Crystal; Symmetry; Case; Functional; Remark; Result; experiment
BiSbI₆; -; atomically thin sheet, uniaxial strain ε_xx = +1%, x ∥ shortest lattice vector; PBE; doubtful; hole mass (harmonic mean over directions) 2.824 m_e; -
CdZn5O6; P3m1; +1% biaxial strain in the (0001) plane, other dimensions held; PBE; doubtful: the gap is so narrow that the bands may be inverted; hole mass (harmonic mean over directions) 0.307 m_e; -
orthorhombic SrHgO₂; Pnma; -; r2SCAN; -; hole mass (harmonic mean over directions) 0.690 m_e; -
tetragonal Ag₂PbSnSe₄; I-4; sheared by +2.25% between the [110] and [001] axes; PBE+D3(BJ); doubtful; hole mass (harmonic mean over directions) 0.738 m_e; -
hexagonal HfSiC₂; P6₃mc; +0.8% equibiaxial strain in (0001); optB88-vdW; -; hole mass (harmonic mean over directions) 0.489 m_e; -
orthorhombic HfTiO₄; Pnc2; +2.4% biaxial (001) strain at constant perpendicular cell length; PBE; -; "hole mass (harmonic mean over directions) 1.506 m_e; energy relative to the unstrained cell 17.65 meV/atom; mean in-plane stress, positive in tension 10.13 GPa"; -
Ca2ZrSnO6; P4/mmm; -; SCAN; doubtful; hole mass (harmonic mean over directions) 1.422 m_e; -
trigonal BaCd₂P₂; P-3m1; +0.5% equibiaxial strain in (11-20); PBE; -; "hole mass (harmonic mean over directions) 0.167 m_e; energy relative to the unstrained cell 0.387 meV/atom; mean in-plane stress, positive in tension 0.528 GPa"; -
trigonal MgSn₅O₆; P3m1; -; PBE; -; hole mass (harmonic mean over directions) 2.419 m_e; -
CdI2-type HfS₂; -; sheared by +3.38% between the [1-100] and [0001] axes; LAK; -; hole mass (harmonic mean over directions) 0.665 m_e; -
GeSnBr2I2; R3m; -2.4% uniaxial strain along [1-100]; PBE; -; hole mass (harmonic mean over directions) 1.788 m_e; -
tetragonal CaAl₂ZrO₆; P4/mmm; -; PBEsol; -; hole mass (harmonic mean over directions) 1.511 m_e; -
hexagonal Ge₃Si₃N₈; P-6; -1% equibiaxial strain in (0001); PBE; doubtful; hole mass (harmonic mean over directions) 1.458 m_e; -
cubic Tl₂SnCl₆; Fm-3m; +1.6% equibiaxial strain in (110); r2SCAN; doubtful; hole mass (harmonic mean over directions) 1.611 m_e; -
GaP; R-3m; -; PBE; -; hole mass (harmonic mean over directions) 0.205 m_e; GaP (F-43m): hole mass 0.5 m_e (mean value)
rhombohedral BaSrF₂Cl₂; R-3m; -; PBEsol; doubtful; hole mass (harmonic mean over directions) 3.972 m_e; -
langasite-type Ba₃Ga₃Si₂TaO₁₄; -; -; PBE; doubtful; hole mass (harmonic mean over directions) 3.297 m_e; -
tetragonal TlAgNiF₄; I4mm; -; LDA+U; -; "hole mass (harmonic mean over directions) 1.331 m_e; largest spin moment on one atom 1.766 μB"; -
rhombohedral Sc₂InGaS₆; R3; -; vdW-DF-cx; -; "hole mass (harmonic mean over directions) 3.205 m_e; shear modulus (Hill average) 27.17 GPa; Young's modulus (Hill average) 73.56 GPa; elastic constant C11 125.5 GPa; elastic constant C12 72.87 GPa"; -
monoclinic WMoS₂Se₂; Pm; -; GFN1-xTB (tight binding); -; "hole mass (harmonic mean over directions) 0.627 m_e; shear modulus (Hill average) 32.46 GPa; Young's modulus (Hill average) 81.11 GPa; Poisson's ratio (Hill average) 0.249"; -
rutile TiO₂; -; -0.75% equibiaxial strain in (001); r2SCAN; -; "hole mass (harmonic mean over directions) 2.203 m_e; energy relative to the unstrained cell 1.424 meV/atom; mean in-plane stress, positive in tension -2.961 GPa"; unstrained TiO2 (anatase, I41/amd): hole mass 0.8 m_e
tetragonal ScInAlN₃; I4mm; -; mBJ; -; hole mass (harmonic mean over directions) 0.733 m_e; -
trigonal Cd₂Zn₂S₃Se; P3m1; -; PBE+D3(BJ); -; hole mass (harmonic mean over directions) 0.401 m_e; -
Ag2TaNbO6; R3; -; LDA; -; hole mass (harmonic mean over directions) 1.753 m_e; -